Within r2SCAN, TiFeAs (P-62m) is found to have a DOS within ~0.2 eV of E_F of 0.742 states/eV per atom.

Within SCAN, rutile-type WO2 (at 1.5 GPa) is found to have a DOS within ~0.2 eV of E_F of 0.277 states/eV per atom.

W2Ru5Ni (Amm2) (+2% biaxial strain in the (001) plane) was studied in r2SCAN (remark: doubtful: the average over energy may be far from the value at the Fermi level itself, and can even change the other way), where its DOS within ~0.2 eV of E_F equals 0.692 states/eV per atom.

V2CAs2 (R-3m) (+1.5% biaxial strain in the (0001) plane) was studied in r²SCAN+D3(BJ) (remark: doubtful: the average over energy may be far from the value at the Fermi level itself, and can even change the other way), where its DOS within ~0.2 eV of E_F equals 0.601 states/eV per atom.

Within HSE06, CaNiSi2 (P6_3/mmc) (-1% uniaxial strain along [0001]) is found to have a DOS within ~0.2 eV of E_F of 0.246 states/eV per atom, an energy relative to the unstrained structure of 0.594 meV atom⁻¹ and an applied uniaxial stress (σ > 0 for tension) of -0.739 GPa.

Co3Ag4Cu (P2/m) (+1.5% biaxial strain in the (001) plane) was studied in MS0, where its DOS within ~0.2 eV of E_F equals 0.382 states/eV per atom, its spin polarization around the Fermi energy equals -33.64 % and its maximum spin magnetic moment on a single atom equals 2.155 μB.

Ga2B2As3Sb (P3m1) (+2% biaxial strain in the (10-10) plane, other dimensions held) was studied in HSE06, where its DOS within ~0.2 eV of E_F equals 0.135 states/eV per atom, its energy relative to the unstrained structure equals 9.075 meV atom⁻¹ and its average in-plane normal stress (+ tensile, − compressive) equals 3.862 GPa.

WAs2 (C2/m) was studied in SCAN+rVV10, where its DOS within ~0.2 eV of E_F equals 0.403 states/eV per atom.

RuPt2Ni2Ga5 (P4mm) (at 4 GPa) was studied in LDA, where its DOS within ~0.2 eV of E_F equals 0.421 states/eV per atom.

Sn2WSe4Te2 (P3m1) was studied in LDA, where its DOS within ~0.2 eV of E_F equals 0.317 states/eV per atom.

Within MVS, Fe5Si (Cmmm) is found to have a DOS within ~0.2 eV of E_F of 0.631 states/eV per atom, a spin polarization around the Fermi energy of -45.04 % and a maximum spin magnetic moment on a single atom of 2.686 μB.

Within LDA, Mg3Sn5 (Pmmm) (remark: doubtful) is found to have a DOS within ~0.2 eV of E_F of 0.439 states/eV per atom.